Within r²SCAN+rVV10, a Si atom (bonded to 3 H and N, and to 3 Co of the surface; one of 2 alike) of intact adsorbed trisilylamine on Co(0001) (clean surface) (at a coverage of 1.19/nm²) (remark: at best metastable, as a reacted form is lower) is found to have a smallest bonded Si–H distance of 1.49 Å, a length of the longest silicon–hydrogen bond of 1.71 Å, a bond distance R(Si–N) of 1.79 Å, a shortest Si(adsorbate)–Co(surface) bond length of 2.29 Å, a maximum Si–Co bond distance to the substrate of 2.64 Å and a vertical offset Δz from the highest non-H atom of the pre-adsorption surface of 1.9 Å.